First-principles data

magnesium titanium trioxide (MgTiO₃) (P1̄, No. 2), (100) surface, t_film = 20.1 Å by r²SCAN → EA 1.84 eV
(110)-oriented AlNaSe₂ surface (I4̄2d, No. 122), t_film = 7.0 Å by rev-vdW-DF2 → EA 3.10 eV
ordered Cd₀.₅Hg₀.₅Te (P2₁/c, No. 14), free-standing 2D crystal, N = 2 layers by HSE06+D3(BJ) → EA 4.23 eV
Rb2PuCl6 (P-3m1), (10-10) surface, 6.3 Å film by HLE16 → EA 7.18 eV
(110)-oriented MnInScSe₃ surface (Cmcm, No. 63), t_film = 7.4 Å by HSE06 (remark: not the ground state; doubtful) → EA 4.02 eV
indium(I) tetraiodoindate(III) (InI₂) (Pnna, No. 52), (001) surface, t_film = 11.0 Å by r²SCAN → EA 3.96 eV
TaNaBr₆ (C2/m, No. 12), free-standing 2D crystal, N = 2 layers by vdW-DF-cx → EA 4.96 eV
TiS₂I₂, Hf-for-Ti substitution (HfTi) in a sheet, on 1 of 8 sublattice sites by LDA → EA 5.29 eV